formula & system & functional & remark & nuclear quadrupole interaction constant C_Q(¹¹⁵In) [MHz] \\
\hline
indium gallium oxide (amorphous, 2 In per 1 Ga) & In atom (bonded to 4 O at 2.04 to 2.08 Å), pristine, quenched model 7 & r²SCAN with semicore states & such values missed their lab check, which had only other elements; a learned potential made the glass & -163 \\